DFT results

Crystal, Symmetry, System, Theory, Result
Ni2O3, C2/m, -, r2SCAN+U, calculated VBM–CBM gap 0.90 eV
CsPdTe, "Pnma, #62", spin-orbit: if heavy, "Eliashberg theory (on r2SCAN's linear response, with PBEsol's spin-orbit correction)", "Tc (iso. Eliashberg, r2SCAN, incl. any SOC correction) 0.0 K; anisotropic Eliashberg Tc (r2SCAN, with any spin-orbit correction) 0.0 K; electron-phonon coupling strength from r²SCAN with any correction for spin-orbit interaction 0.26; logarithmic moment ω_log of the Eliashberg spectral function at the r2SCAN level, after any spin-orbit correction 6.9 meV; Sommerfeld coefficient γ (r2SCAN, SOC-corrected where applicable) 2.37 mJ/(mol K²); λep⟨(ħω)²⟩ in r²SCAN, including any correction for spin–orbit coupling 30 meV²"